Q: What does Boltzmann equation in PET-MAD, on a structure that the potential relaxed and DFT didn't give for CdCs2Se4Sn in C2/c, #15 (temperature: 300)?
A: The mean LTC at room temperature (phonon Boltzmann equation, machine-learned force field) is 0.23 W/(m·K), the largest principal value of the lattice thermal conductivity tensor at room temperature (machine learning interatomic potential, phonon BTE) is 0.25 W/(m·K), the lowest directional lattice thermal conductivity at room temperature from the Boltzmann transport equation with a machine-learning interatomic potential is 0.19 W/(m·K), the MLIP-based Boltzmann-transport lattice thermal conductivity anisotropy (highest/lowest direction) at room temperature is 1.27, the MLIP-BTE average κ_lat at room temperature with no isotope scattering is 0.23 W/(m·K) and the avg. phonon linewidth/frequency (300 K, BTE, ML potential) is 7.93 %.

Measurements on O2Sn (P42/mnm) find a thermal conductivity of 30.3 W/(m K) (ceramic, 311 K, 98% O2Sn, bulk density 6.62 g/cm3).
Q: What does Boltzmann equation in PET-MAD, on a structure that the potential relaxed and DFT didn't give for rutile O2Sn in P4_2/mnm, #136 (temperature: 300)?
A: The mean LTC at room temperature (phonon Boltzmann equation, machine-learned force field) is 44.92 W/(m·K), the largest principal value of the lattice thermal conductivity tensor at room temperature (machine learning interatomic potential, phonon BTE) is 59.66 W/(m·K), the lowest directional lattice thermal conductivity at room temperature from the Boltzmann transport equation with a machine-learning interatomic potential is 37.55 W/(m·K), the MLIP-based Boltzmann-transport lattice thermal conductivity anisotropy (highest/lowest direction) at room temperature is 1.59, the MLIP-BTE average κ_lat at room temperature with no isotope scattering is 47.64 W/(m·K) and the avg. phonon linewidth/frequency (300 K, BTE, ML potential) is 0.70 %.

Task: estimate the Boltzmann equation in PET-MAD, on a structure that the potential relaxed and DFT didn't result for CuLuTe2 in P3m1, #156 (temperature: 300).
Answer: mean LTC at room temperature (phonon Boltzmann equation, machine-learned force field) 3.33 W/(m·K), largest principal value of the lattice thermal conductivity tensor at room temperature (machine learning interatomic potential, phonon BTE) 3.67 W/(m·K), lowest directional lattice thermal conductivity at room temperature from the Boltzmann transport equation with a machine-learning interatomic potential 2.66 W/(m·K), MLIP-based Boltzmann-transport lattice thermal conductivity anisotropy (highest/lowest direction) at room temperature 1.38, MLIP-BTE average κ_lat at room temperature with no isotope scattering 3.35 W/(m·K) and avg. phonon linewidth/frequency (300 K, BTE, ML potential) 2.30 %

Q: What does Boltzmann equation in PET-MAD, on a structure that the potential relaxed and DFT didn't give for AuCa2P in P2_1/m, #11 (temperature: 300)?
A: The mean LTC at room temperature (phonon Boltzmann equation, machine-learned force field) is 2.24 W/(m·K), the largest principal value of the lattice thermal conductivity tensor at room temperature (machine learning interatomic potential, phonon BTE) is 2.30 W/(m·K), the lowest directional lattice thermal conductivity at room temperature from the Boltzmann transport equation with a machine-learning interatomic potential is 2.16 W/(m·K), the MLIP-based Boltzmann-transport lattice thermal conductivity anisotropy (highest/lowest direction) at room temperature is 1.07, the MLIP-BTE average κ_lat at room temperature with no isotope scattering is 2.25 W/(m·K) and the avg. phonon linewidth/frequency (300 K, BTE, ML potential) is 2.14 %.

Task: estimate the Boltzmann equation in PET-MAD, on a structure that the potential relaxed and DFT didn't result for Ca2MgC3O9 in Cc (temperature: 300).
Answer: mean LTC at room temperature (phonon Boltzmann equation, machine-learned force field) 1.21 W/(m·K), largest principal value of the lattice thermal conductivity tensor at room temperature (machine learning interatomic potential, phonon BTE) 1.47 W/(m·K), lowest directional lattice thermal conductivity at room temperature from the Boltzmann transport equation with a machine-learning interatomic potential 1.09 W/(m·K), MLIP-based Boltzmann-transport lattice thermal conductivity anisotropy (highest/lowest direction) at room temperature 1.35, MLIP-BTE average κ_lat at room temperature with no isotope scattering 1.22 W/(m·K) and avg. phonon linewidth/frequency (300 K, BTE, ML potential) 6.10 %

Q: What does Boltzmann equation in PET-MAD, on a structure that the potential relaxed and DFT didn't give for Ag3Cd3Ga11Te20 in R3, #146 (temperature: 300)?
A: The mean LTC at room temperature (phonon Boltzmann equation, machine-learned force field) is 0.36 W/(m·K), the largest principal value of the lattice thermal conductivity tensor at room temperature (machine learning interatomic potential, phonon BTE) is 0.40 W/(m·K), the lowest directional lattice thermal conductivity at room temperature from the Boltzmann transport equation with a machine-learning interatomic potential is 0.35 W/(m·K), the MLIP-based Boltzmann-transport lattice thermal conductivity anisotropy (highest/lowest direction) at room temperature is 1.14, the MLIP-BTE average κ_lat at room temperature with no isotope scattering is 0.37 W/(m·K) and the avg. phonon linewidth/frequency (300 K, BTE, ML potential) is 3.36 %.

Task: estimate the Boltzmann equation in PET-MAD, on a structure that the potential relaxed and DFT didn't result for Ag2InGaTe4 in I-4 (temperature: 300).
Answer: mean LTC at room temperature (phonon Boltzmann equation, machine-learned force field) 2.01 W/(m·K), largest principal value of the lattice thermal conductivity tensor at room temperature (machine learning interatomic potential, phonon BTE) 2.06 W/(m·K), lowest directional lattice thermal conductivity at room temperature from the Boltzmann transport equation with a machine-learning interatomic potential 1.89 W/(m·K), MLIP-based Boltzmann-transport lattice thermal conductivity anisotropy (highest/lowest direction) at room temperature 1.09, MLIP-BTE average κ_lat at room temperature with no isotope scattering 2.01 W/(m·K) and avg. phonon linewidth/frequency (300 K, BTE, ML potential) 3.60 %

Measurements on Ca3O8V2 (R3c) find a thermal conductivity of 0.014 W/(cm K) (single crystal).
Task: estimate the Boltzmann equation in PET-MAD, on a structure that the potential relaxed and DFT didn't result for Ca3O8V2 in C2/c, #15 (temperature: 300).
Answer: mean LTC at room temperature (phonon Boltzmann equation, machine-learned force field) 2.08 W/(m·K), largest principal value of the lattice thermal conductivity tensor at room temperature (machine learning interatomic potential, phonon BTE) 2.28 W/(m·K), lowest directional lattice thermal conductivity at room temperature from the Boltzmann transport equation with a machine-learning interatomic potential 1.72 W/(m·K), MLIP-based Boltzmann-transport lattice thermal conductivity anisotropy (highest/lowest direction) at room temperature 1.32, MLIP-BTE average κ_lat at room temperature with no isotope scattering 2.09 W/(m·K) and avg. phonon linewidth/frequency (300 K, BTE, ML potential) 3.59 %